Computed values

r2SCAN run on MnSi2 [Cmce], (101) surface finished: surface formation energy = 1.72 J m⁻²
r2SCAN run on orthorhombic thorium technetium cobalt silicide (Th₂Tc₃CoSi₄) [Ccce], (130)-oriented surface, spin-unpolarized finished: surface formation energy = 1.79 J m⁻²
r²SCAN+rVV10 run on tetragonal Ac₇RaSb₅Te₂Se [P4/mmm] finished: mass per unit volume = 7.46 g/cm^3, cohesive energy Ec = 4.81 eV/atom, DOS at the Fermi level = 0.267 per eV per atom
r²SCAN+rVV10 run on tetragonal magnesium mercury telluride (MgHg₃Te₄) [I4̄2m] finished: V/N = 34.4 Å³ per atom
r²SCAN+rVV10 run on triclinic SnPbK₂IBrCl₄ [P1̄] finished: E_f = -1.53 eV/atom
r²SCAN+U run on monoclinic Mn₄Mg₃₅GeO₄₀ [Cm] finished: calculated Eg (with SOC) = 3.39 eV
PBEsol run on Nb2CoOsSn2 [I-42d] finished: bulk modulus K = 175 GPa
HSE06 run on orthorhombic neodymium indium selenide (Nd₃InSe₆) [P2₁2₁2] (remark: 4f levels left out) finished: calculated band gap Eg = 1.32 eV
r2SCAN run on CsTi6Mo3C6O6 [P-62m] finished: magnetic moment = 0.00 μB/atom
r2SCAN run on RhPt2Cu [P4/mmm] finished: bulk modulus K = 234 GPa
r2SCAN run on tetragonal rubidium platinum hydride (Rb₂PtH₄) [P4₂/mnm] finished: magnetic moment = 0.00 μB/atom
HSE06 run on cubic sodium tungsten oxide (Na₂WO₄) [Fd3̄m] finished: magnetic moment = 0.00 μB/atom
optB86b-vdW run on NaCu3Hf2O6 [C2/m] finished: magnetic moment = 0.00 μB/atom
r²SCAN+rVV10 run on Mg4Sc5In3S16 [P1] finished: E_f = -1.68 eV/atom
r2SCAN run on monoclinic lanthanum chromium ruthenium oxide (La₂CrRuO₆) [P2₁/c] finished: E_f = -2.77 eV/atom
r²SCAN, against HSE06's band edges run on monoclinic Sn₃Zn₁₄Mg₄PbTe₂O₃₂ [C2], lithium at the zinc position finished: trap depth of the deepest defect level, relative to the nearest band edge = 1.12 eV, acceptor ionization energy = 1.12 eV
r2SCAN run on Hf12N13 [R-3] finished: V/N = 11.9 Å³ per atom
r2SCAN run on monoclinic aluminum molybdenum nitride (Al₃Mo₈N₁₆) [P2/m], (101̄)-oriented surface finished: surface formation energy = 1.53 J m⁻²
HSE06 run on hexagonal potassium bromide (K₂Br) [P6₃/mmc] finished: calculated band gap Eg = 0.00 eV
r2SCAN run on rhombohedral Ti₃Si₂N₆ [R3̄m] finished: elastic shear modulus = 91 GPa, modulus of elasticity = 218 GPa
HSE06+D3 run on orthorhombic bismuth indium fluoride (BiInF₈) [Cmmm] finished: calculated band gap Eg = 3.09 eV
r2SCAN run on hexagonal cesium scandium oxide (CsSc₃O₅) [P6̄m2] finished: elastic shear modulus = 54 GPa, modulus of elasticity = 143 GPa
r2SCAN run on Ac2CuO4 [I4/mmm] finished: elastic shear modulus = 58 GPa, modulus of elasticity = 151 GPa
r2SCAN run on tetragonal Co₅Al₃ intermetallic [P4/mmm] finished: maximum magnetic moment on an individual atom = 2.20 μB, magnetic polarization J = 0.76 T, modulus of the electron spin polarization P(EF) = 6 %, magnetic energy difference ΔE = E_other − EFM (lowest-energy other order) = 16 meV per magnetic atom
DD-RSH-CAM run on hexagonal Al₂C₃O₉ [P6₃/m] finished: calculated band gap Eg = 11.11 eV
LDA run on orthorhombic AuAl intermetallic [Pnma] finished: magnetic moment = 0.00 μB/atom
HSE06 run on GaN [P6cc] finished: calculated band gap Eg = 3.04 eV [experiment: GaN (P63mc): band gap 3.3 eV (298 K)]
r2SCAN run on triclinic Zn₈Se₈O₃₃ [P1], (111̄)-oriented surface (remark: may be polar) finished: surface formation energy = 0.46 J m⁻²
RPA, on RPBE's structures run on tetragonal HfSiAs [P4/nmm], (001)-oriented surface, sites: 1 finished: H adsorption energy (RPA) = -0.30 eV
r²SCAN+U+rVV10 run on monoclinic sodium nickel cobalt oxide (NaNi₂CoO₆) [Cm], (001)-oriented surface, spin-unpolarized finished: surface formation energy = 0.58 J m⁻²
PBEsol run on tetragonal K₄LiIrSn₉ intermetallic [I4mm] finished: elastic shear modulus = 4 GPa, modulus of elasticity = 11 GPa
r2SCAN run on monoclinic SrKSiTe₃ [P2₁/c] finished: mass per unit volume = 3.92 g/cm^3, energy above the convex hull of competing phases = 7 meV/atom, cohesive energy Ec = 3.46 eV/atom